At the GGA-PBE level, KCaCO3F in P-6m2 (-1% biaxial strain in the (0001) plane) (remark: doubtful) shows a direction-averaged hole mass m_h (harmonic mean) of 1.509 m_0.
According to GGA-PBE, delafossite PtCoO2 (-0.75% biaxial strain in the (0001) plane) has a volume of 10.4 A^3/atom.